At the HSE06, with r²SCAN's spin-orbit correction level, HgZnAsBr (space group Pna21) (wavelength: 355, thickness: 2000, diameter: 80, bias: 5, gap: HSE06, bands: semilocal) shows a calculated bandgap of the photodiode absorber of 2.83 eV.
According to an independent-particle absorption spectrum (r²SCAN, shifted to HSE06's gap), Ga2Se5 (space group I4/m, #87) has a calculated absorption onset offset E_onset − E_g of 0.12 eV, a birefringence at 589 nm of 1.229 and a refractive index at 589 nm of 3.84.
At the r²SCAN level, RuSiP3 (space group P-31c, #163) shows a calculated energy band gap of 0.00 eV.
According to Boltzmann equation in PET-OMat, on a structure that the potential relaxed and DFT didn't, MnMgO2 (space group R-3m, #166) (temperature: 300) has a mean lattice thermal conductivity κ_L at 300 K (BTE, machine learning potential) of 12.22 W/mK, a phonon thermal conductivity in the direction of highest conductivity at 300 K from Boltzmann transport calculations with an ML potential of 12.86 W/mK, a lowest directional lattice thermal conductivity at 300 K from the Boltzmann transport equation with a machine-learning interatomic potential of 10.93 W/mK, a lattice thermal conductivity anisotropy ratio κ_max/κ_min at 300 K (BTE, machine-learned potential) of 1.18, an average lattice thermal conductivity without isotope scattering at 300 K from the Boltzmann transport equation with a machine-learned interatomic potential of 12.39 W/mK and a phonon ⟨Γ/ω⟩ at 300 K (MLIP, BTE) of 2.30 %.
According to r²SCAN, the (001) face of Ni3CuO7 (space group P-1, #2) has a surface formation energy of 0.33 J/m².
According to r²SCAN with spin-orbit coupling, PbMgBaSb (space group P-3m1, #164) has an E_inv (r2SCAN, negative for inverted bands) of -1.05 eV.
According to phonons at Γ and the response to a field (r²SCAN+rVV10), CaTl4Te3 (space group I4/mcm, #140) (temperature: 300, bands: hse06, carriers: holes, doping: 19) has an ε_s (AMSET input) of 47.7 and an effective PO phonon energy ħω_PO of 13 meV.
At the an optimally tuned hybrid (PBE-based) level, K3TaNb2(BO3)6 (space group P-1) shows an optimally tuned short-range exact-exchange fraction of 29.5 % and a quadratic spread of the Wannier function used to tune the functional of 1.00 Å².